Formula; Symmetry; Case; Method; Remark; Formation energy E_f [eV]
LiBeAs; P4/nmm; neutral missing Be atom, 48-atom supercell, elemental reference states; DFT-LDA; doubtful: it includes the strain energy of another functional's geometry; 1.32